Computed values

Calculations on the hexagonal CaAgAs (10-10)/tetragonal BaS3 (100) interface with r2SCAN+rVV10 with HSE06 band edges yield a valence band offset ΔE_v (positive if lower in BaS3) of 1.63 eV.
Calculations on P2/c MgWO4(11-1) on P-4m2 HgCdTe2(001) [zincblende (100)] with r2SCAN+rVV10 with HSE06 band edges yield a valence band offset ΔE_v (positive if lower in HgCdTe2) of -3.79 eV and a conduction band offset ΔE_c (positive if lower in HgCdTe2) of 0.592 eV.
Calculations on the fluorite-type HgF2 (111)/hexagonal MoSe2 (0001) interface with r2SCAN+rVV10 with HSE06 band edges yield a valence band offset ΔE_v (positive if lower in MoSe2) of -2.28 eV and a conduction band offset ΔE_c (positive if lower in MoSe2) of -1.20 eV.
Calculations on the cubic Cs2PtCl6 (111)/rhombohedral BaNiF6 (11-20) interface with r2SCAN+rVV10 with HSE06 band edges yield a valence band offset ΔE_v (positive if lower in BaNiF6) of 2.66 eV and a conduction band offset ΔE_c (positive if lower in BaNiF6) of 1.83 eV.
Calculations on R-3m Sb2Te3(0001) on Fm-3m Mg2Ge(111) with r2SCAN+rVV10 with HSE06 band edges yield a valence band offset ΔE_v (positive if lower in Mg2Ge) of -0.331 eV and a conduction band offset ΔE_c (positive if lower in Mg2Ge) of -0.540 eV.
With r2SCAN+rVV10 with HSE06 band edges, we obtain for the cubic ZrO2 (110)/cubic InAs (110) interface, lattice match 2 a valence band offset ΔE_v (positive if lower in InAs) of -3.17 eV and a conduction band offset ΔE_c (positive if lower in InAs) of 1.53 eV.
With r2SCAN+rVV10 with HSE06 band edges, we obtain for the monoclinic SrNb2O6 (010)/orthorhombic NdRhO3 (100) interface (remark: 4f levels left out) a valence band offset ΔE_v (positive if lower in NdRhO3) of -2.15 eV and a conduction band offset ΔE_c (positive if lower in NdRhO3) of 0.0991 eV.
With r2SCAN+rVV10 with HSE06 band edges, we obtain for the cubic Na2Se (111)/cubic ZnSe (111)A interface, lattice match 3 a valence band offset ΔE_v (positive if lower in ZnSe) of -0.610 eV and a conduction band offset ΔE_c (positive if lower in ZnSe) of -0.00444 eV.